| Crystal | Space group | Functional | Volume [Å³/atom] |
|---|---|---|---|
| potassium hexahydroxoplumbate(IV) | R-3 | r2SCAN+rVV10 | 10.6 |
| K3AcI6 | C2 | r2SCAN+rVV10 | 48.9 |